When a rhombohedral InGaZnO₄(112̄0)/cubic AlP(110) stack is calculated with r²SCAN+rVV10, the W_sep is 1.39 J/m^2, the shortest interatomic distance across the interface is 1.70 Å and the dipole potential step across the interface is -0.691 eV.